DFT results

osmium trichloride (P63/mcm, hexagonal)
functional: r2SCAN+D3
V/N: 23 A^3/atom

PdScB3 (P-6m2, hexagonal)
functional: DFT (PBEsol)
V/N: 10 A^3/atom

Al3RuO6 (P2)
functional: DFT (r2SCAN)
V/N: 9 A^3/atom

La2AuSi2 (C2/m)
functional: DFT (r2SCAN)
V/N: 24 A^3/atom